{"formula": "baddeleyite (ZrO2)", "case": "F replacing O (F_O), charge 0, spin 1/2, on the O site with 3 Zr at a mean 2.09 Å, about C1 symmetry, nucleus: Zr with 7 O at 2.06 to 2.29 Å, 5.73 Å from the atom with the most spin", "xc": "r2SCAN on HSE06 geometries", "remark": "hardly checked against measurements for such a metal; the orbital term is left out, and may be large; the isotropic part lacks core polarization; in a test radical the isotropic part was over 25% off the all-electron value", "anisotropic component (A∥ − A_iso)/2 of the ⁹¹Zr hyperfine tensor [MHz]": 0.49}